HSE06 run on Pb₃Ca₂O₈ (#12), P = 5 GPa finished: calculated smallest valence-to-conduction band gap at the same k-point = 2.823 eV
HSE06 run on ZrHfN₂O (#107), P = 3 GPa finished: calculated smallest valence-to-conduction band gap at the same k-point = 3.234 eV